First-principles data

When ordered Mg<sub>0.25</sub>Cd<sub>0.75</sub>O (space group Cmc2<sub>1</sub>) is calculated with r2SCAN+rVV10 (remark: doubtful: it includes the strain energy of another functional's geometry), the formation energy per atom is -1.63 eV per atom. When ordered Hf<sub>0.75</sub>Zr<sub>0.25</sub>Mn<sub>2</sub> (space group P3m1) is calculated with GGA-PBEsol, the formation energy per atom is -0.28 eV per atom. When Ta<sub>3</sub>ZrNb<sub>2</sub>Sn<sub>2</sub> (space group Pmm2) is calculated with LAK (remark: doubtful: it includes the strain energy of another functional's geometry), the formation energy per atom is -0.04 eV per atom. We ran GGA-PBE on Cu<sub>3</sub>AgCl<sub>4</sub> (space group P-43m) and found that its formation energy per atom is -0.42 eV per atom.